Simulation summary

Crystal	Symmetry	System	Method	Remark	Result
Ga2AlP3	P3m1, No. 156	-	GFN1-xTB (tight binding)	-	V/N 22.1 Å³/atom
Si3C2	Cm, No. 8	under uniaxial strain of +1.6% in the [010] direction	PBE	-	DOS near EF (about ±0.2 eV) 0.152 states/eV per atom; elastic strain energy 2.100 meV per atom; tension-positive uniaxial stress 3.826 GPa
barium aluminum tantalate (Ba2AlTaO6)	P4/mmm, No. 123	-2% isotropic strain within the (001) plane	PBEsol	without LO-TO splitting	maximum zone-center phonon frequency (no LO-TO splitting) 665 1/cm
In3GaSe4	P3m1	+1% biaxial strain in the (0001) plane	PET-OMAD-S+D3(BJ) (machine-learned potential)	-	elastic strain energy 1.441 meV per atom; mean in-plane stress (negative in compression) 0.853 GPa